| compound | space group | method | remark | electron-phonon interaction constant lambda | electron mean free path at 300 K [nm] |
|---|---|---|---|---|---|
| TiMoSi$_{2}$ | Pmn2$_{1}$ | r2SCAN meta-GGA | doubtful | 0.284 | 6.761 |
| IrCuAl$_{2}$ | Cmme | DFT (PBEsol) | doubtful | 0.227 | 50.84 |